| Formula | Symmetry | System | Method | Remark | Calculated band-gap energy [eV] |
|---|---|---|---|---|---|
| Cu3Au-type TiPt₃ | - | (001) biaxial strain, ε = +1.2% | r2SCAN meta-GGA | - | 0.00 |
| ZnCd₃Se₂Te₂ | P3m1, no. 156 | - | PBE+D3 | doubtful: the gap is so narrow that the bands may be crossed or inverted | 0.04 |